Calculated properties

* amorphous In-Ga-Zn oxide (In:Ga:Zn = 3:1:1), O atom (bonded to 4 In; 2.99 Å from the defect) at an O vacancy holding one H (charge +1; as H on metal; the missing O was bonded to 3 In and 1 Zn; nearest metals In at 2.1 Å, In at 2.2 Å, Zn at 2.2 Å, In at 2.4 Å and Ga at 2.9 Å): DFT-r2SCAN (remark: not checked against measurements; a learned potential made the glass; without the cell's charged background, about 0.2 eV higher per unit of positive charge; with the core hole its sign may differ) initial-state O 1s core-level binding energy shift relative to the O average in the defect-free film 0.29 eV, initial-state O 1s core-level binding energy shift relative to the same atom in the defect-free structure 0.00 eV
* gas-phase dissociative ionization e⁻ + Co(EtCp)H → Co(EtCp) + H⁺ + 2 e⁻: CCSD(T)//ωB97X-D3(BJ) (remark: not checked against measurements) thermodynamic threshold energy at 0 K 16.59 eV
* bilayer of H-MoSTe (S-Mo-Te from the bottom) in AbA CaC stacking, stacking order: bottom → top, anions: uppercase: HSE06 on r2SCAN+rVV10 geometries (remark: not checked against measurements; rough, as the gap is nearly or fully closed) VB edge position at Γ relative to E_vac on the upper side -3.293 eV, VBM weight on layer 1 from the bottom 98 %, VBM weight on layer 2 from the bottom 2 %, CB edge position (K point) vs. top vacuum level -3.234 eV, CBM weight on layer 1 from the bottom 0.00 %, CBM weight on layer 2 from the bottom 100 %
* amorphous SiO2 surface at a coverage of 4.1 F atoms per nm², C atom (in C8H24MoN4; bonded to 3 H and N; one of 8 alike) of reacted Mo(NMe2)4 (inserted into a surface Si-O bond), θ = 0.69 nm⁻²: r2SCAN ΔSCF on r2SCAN+rVV10 geometries (remark: its lab check passed, but had no case like this; one small patch, and a learned potential made the glass; the surface is metastable, as it has a lower form; other products may be lower) C 1s binding energy (referenced to the vacuum level of the adsorbate-free surface, calibrated to one measured line) 290.59 eV
* gas-phase protolysis Ti(CH3)2Cp2 + N2H4 → Ti(NH2NH)(CH3)2Cp + CpH: ωB97M-V//ωB97X-D3(BJ) (remark: this method missed its lab check on activation energies) enthalpic barrier at 298 K from infinitely separated reactants along the singlet reaction path 96.7 kJ mol⁻¹
* first transition state in the aqueous cleavage of the Si-O bond of Si(OH)F2-OH by HF with H3O⁺, 3 further explicit waters, etchant at 1 mol/L, its parts already together, associative path; at this point: Si-F forms and H transfer: B3LYP-D4/C-PCM d(Si–O) for the bond to the leaving group 1.631 Å, magnitude of the imaginary wavenumber 225 cm^-1, silicon–fluorine separation along the forming bond 2.274 Å, angle θ between the incipient bond and the bond to the leaving group (LG) 82 degrees
* ferroelectric lithium metaniobate (R3c, no. 161), indium substituting for lithium (In_Li): DFT-HSE06 (remark: the host's gap is unsure) (2+/+) thermodynamic transition level below the conduction band edge 0.60 eV
* amorphous ternary oxide containing indium and zinc in a mole ratio of 5 to 1, O atom (neighbours In at 1.99 Å (which has 4 O), In at 2.15 Å (5 O), In at 2.21 Å (5 O); 1.94 Å from the defect) at an O vacancy (charge +2; the missing O was bonded to 3 In; nearest metals In at 1.9 Å, In at 2.0 Å, In at 2.2 Å, In at 3.7 Å and In at 3.9 Å): LAK on r2SCAN geometries (remark: such values missed their lab check; a learned potential made the glass) C_Q(¹⁷O) 6.12 MHz, asymmetry parameter η of the electric field gradient tensor 0.17
* CH4* → CH3* + H* step on CoSi2(111) with Si termination and 5.4 CH3 per nm² preadsorbed, 1.12 nm² of surface per periodic cell: r2SCAN+rVV10//rev-vdW-DF2 (remark: not checked against measurements; the surface itself rearranges; the layer rearranges into a lower form than its reference) reaction energy at infinite separation of the adsorbed species -0.55 eV
* C2H2 adsorbed on Al-terminated NiAl(100): r2SCAN+rVV10//rev-vdW-DF2 (remark: the same calculation in rev-vdW-DF2 missed its lab check) adsorption energy (negative values indicate binding) -3.21 eV, ΔE_form (ref. CH4(g) and H2(g)) 1.70 eV
* amorphous InGaZnO4 surface model (OH coverage = 6.9 nm⁻²), band of the bend of OH bonded to two Zn (the higher in wavenumber of 2 such; one mode per cell) at the reacting site after the step O-H* + MoO2Cl2 → O-MoO2Cl* + HCl, cell covering 1.2 square nanometres: DFT-PBEsol (remark: not checked against measurements; one small patch, and a learned potential made the glass; the product may have lower forms) surface-normal component of the infrared intensity per cell 0.2 km/mol
* SiH3CH3(ads) → CH3(ads) + SiH3(ads) on Si-terminated WSi2(112) (tetragonal phase) precovered with 14.5×10¹⁴ Si atoms/cm², 1.24 nm² of surface per periodic cell: harmonic transition-state theory on rev-vdW-DF2 (remark: this method missed its lab check on clean surfaces' barriers; the surface itself rearranges; the layer rearranges into a lower form than its reference; an adsorbed state may be short-lived; the search may have missed a lower arrangement of the layer) log10 of the forward rate constant in s⁻¹ at 200 °C -7.5, log10 of the forward rate constant in s⁻¹ at 300 °C -4.1, log10 of the forward rate constant in s⁻¹ at 400 °C -1.7
* H2O2(ads) → OOH(ads) + H(ads) on Mo(110) at a C6H6 precoverage of 1.7 nm⁻², 1.75 nm² of surface per periodic cell: rev-vdW-DF2 (remark: this method missed its lab check on clean surfaces' barriers; only an estimate, as no saddle converged; a reactant or product has no intact minimum; the clean surface's cell may differ in width; the clean surface's value is doubtful) TS energy shift, covered minus clean surface, gas-referenced 0.15 eV
* the reaction Ru(acac)3* → Ru(CH3C(O)CHC(CH2)O)(acac)2* + H* on Ru(0001) precovered with 3.1 C2H5 per nm², 1.59 nm² cell, acac: acetylacetonate: harmonic transition-state theory on rev-vdW-DF2 (remark: this method missed its lab check on clean surfaces' barriers; may be too fast, as any rise to the separated fragments isn't counted) log10 of the forward rate constant in s⁻¹ at 200 °C 8.6, log10 of the forward rate constant in s⁻¹ at 300 °C 9.4, log10 of the forward rate constant in s⁻¹ at 400 °C 9.9
* reaction NiCp(NO)* → Ni(Cp)* + NO* on Si-terminated NiSi2(111) precovered with 2.6 N(CH3)2 per nm², 1.15 nm² of surface per periodic cell: rev-vdW-DF2 (remark: this method missed its lab check on clean surfaces' barriers; it binds differently on the clean surface) TS energy shift, covered minus clean surface, gas-referenced 0.27 eV
* diamond cubic Si (Fd-3m), Al on Si's site next to In on Si's site, net spin 0 μB at charge 0 and 1 μB at charge -1: DFT-HSE06 (remark: such energies were too low in their lab check) vertical emission energy for radiative electron capture at charge state 0 0.25 eV, Franck-Condon photoionization energy for electron release from charge -1 0.70 eV, Eem^vert (h⁺ capture, initial q = -1) 0.44 eV, vertical photoionisation energy for hole release from charge state 0 0.89 eV
* zinc blende gallium monoarsenide (F-43m, no. 216), niobium substituting for gallium (Nb_Ga), energetically preferred configuration in each charge state: DFT-HSE06 principal value of the isotropic elastic dipole tensor, P, for q = 0 (positive = expansive) 3.7 eV
* CdMg3Te4 (P-43m, no. 215), boron in an interstitial position (B_i), ordered alloy: DD-RSH-CAM (remark: a lower state may be missing; a further charge may be stable; this method missed its lab check) highest stable charge q 3 e
* dimerized Si0.5Ge0.5(100)-(2×1) with all dimer atoms singly capped by chlorine, etch step (*Si)SiCl3 → *SiCl + SiCl2(g) (SiCl2 leaving; once the site has reacted with 2 Cl2), at the Si that loses its 2.06 Å and 2.46 Å bonds, starting from Cl at 2.05, 2.05, 2.06 Å and Si at 2.46 Å, 1.22 nm² surface cell: r2SCAN+rVV10 (remark: not checked against measurements; includes the strain of a crowded layer; may include the relief of strain in an etched pit; one random arrangement of the alloy) ΔE_rxn to the adsorbed (pre-desorption) products 0.72 eV
* hydroxylated α-Al2O3(0001), with 15.3 bridging OH per nm², reaction O-H* + AlHMe2 → O-AlMe2* + H2 (first ligand exchange), 1.37 nm² cell: HSE06-D3(BJ)//r2SCAN+rVV10 (remark: r2SCAN+rVV10 missed its lab check on barriers; a higher saddle may lie on the way; other bonds change too) transition-state energy above the adsorbed reactants 0.47 eV, ΔE‡ relative to separated reactants -1.48 eV, reverse barrier height measured from the adsorbed product state 0.69 eV
* hydrogen-passivated germanium (111) surface, reaction SiCl2(g) + H* → SiHCl2* (insertion in a surface bond) at a surface Ge atom, cell cross-section 1.25 nm² parallel to the surface: transition-state theory on r2SCAN+rVV10 (remark: not checked against measurements) lg(r/s⁻¹) per free surface site, gas → TS, 1 Torr, 300 °C 1.3, lg(r/s⁻¹) per free surface site, gas → TS, 1 Torr, 400 °C 1.3, lg(r/s⁻¹) per free surface site, gas → TS, 1 Torr, 500 °C 1.4, log10 of the rate coefficient in s⁻¹ for crossing the barrier out of the adsorbed state at 300 °C 8.1, log10 of the rate coefficient in s⁻¹ for crossing the barrier out of the adsorbed state at 400 °C 8.7, log10 of the rate coefficient in s⁻¹ for crossing the barrier out of the adsorbed state at 500 °C 9.2
* intermediate of the gas-phase ligand exchange Mo(CH2CHCH2)Cp(CO)2 + GeH4 → MoHCp(CO)2 + GeH3CH2CHCH2, singlet state, reacting bonds present: old Mo–C and new Mo–H only: ωB97X-D3(BJ) length of the Mo–C bond that is cleaved in the reaction 2.28 Å, Mayer bond order for the molybdenum–carbon bond that undergoes cleavage in the reaction 0.99, length of the Ge–H bond that is cleaved in the reaction 2.38 Å, Mayer bond order for the germanium–hydrogen bond that undergoes cleavage in the reaction 0.08, molybdenum–hydrogen distance for the bond that the reaction forms 1.70 Å, Mo-H MBO (bond formed on reaction) 0.72
* Br-modified Al(110) (6.7 Br nm⁻² added to the bare surface), recoil ejection of Al from the surface, single MD trajectory, 9.541 eV outward normal recoil of Al (7 Al-Al, 2 Al-Br surface bonds, depth 2.24 Å below the top atom), cell area 0.90 nm², 0 K: r2SCAN molecular dynamics ΔE_pot(t = 239.16 fs) 6.19 eV, ΔE_pot(t = 256.16 fs) 4.89 eV
* amorphous In-Ga-Zn oxide (In:Ga:Zn = 1:2:1), Ga atom (bonded to 4 O; 2.41 Å from the defect) at interstitial H (charge -1; as a hydroxyl; nearest metals Ga at 2.3 Å, Ga at 2.4 Å, In at 2.5 Å, Ga at 2.6 Å and In at 2.9 Å): DFT-r2SCAN (remark: such values missed their lab check; a learned potential made the glass; metals trap two of the electrons, and in HSE06 such forms are almost never as stable as charge +1; includes a lasting rearrangement of the glass) nuclear quadrupole coupling constant C_Q of ⁷¹Ga -15.8 MHz, asymmetry parameter η of the electric field gradient tensor 0.88